Calculated properties

PbNa2K2O4 in C2/m, no. 12 / r2SCAN (remark: doubtful) / direction-averaged hole mass m_h (harmonic mean): 2.302 m0
ZnAgAl in P-6m2, no. 187 / r2SCAN / volume per atom: 16.2 Å³ per atom
Hf3ZrO8 in P-43m / PBEsol / min. optical phonon freq. at Γ (imag. as negative): -118.2 cm-1 / average electronic part of the relative permittivity: 5.351 / n_avg (long-wavelength limit, mean over directions): 2.313 / birefringence Δn (n_e − n_o): 0.000
Al5AgY3 in P-62m, no. 189 / r2SCAN / phonon resistivity ρ_ph perpendicular to c at T = 300 K: 35.76 uOhm cm / ρ_ph(300 K) along c: 38.90 uOhm cm / electron-phonon coupling constant λ: 0.314 / mean free path of electrons at 300 K: 7.369 nm
Ti4Al2O11 in P-1, no. 2 / HSE06+D3(BJ) / formation enthalpy: -3.00 eV atom⁻¹
AlIn3AsSb3 in Pm, no. 6 / HSE06 / volume per atom: 31.8 Å³ per atom
Al4Pt2Ru in R-3m, no. 166, -2% uniaxial strain along [0001] / PBEsol+DMFT / largest persistent d-electron local moment in the paramagnet: 0.049 μ_B / largest instantaneous d-shell magnetic moment: 1.365 μ_B / QP mass enhancement: 1.052
Zn2PdLaSi in Imm2, no. 44 / HSE06 / calculated band gap E_g: 0.00 eV
Mg3Rh2Ir in Cmmm / PBEsol / volume per atom: 14.7 Å³ per atom
AlGaCuTi in Pmmm, no. 47 / HSE12s / electronic density of states near the Fermi level (within about 0.2 eV): 0.316 states/eV per atom / ⟨v_F⟩: 6.139 10⁵ m/s
MgBaB2O5 in C2, no. 5 / r2SCAN / volume per atom: 13.1 Å³ per atom
Mo2Ru in I4/mmm, on the lattice of Ta2Ru / r2SCAN / electronic density of states near the Fermi level (within about 0.2 eV): 1.219 states/eV per atom / ⟨v_F⟩: 4.049 10⁵ m/s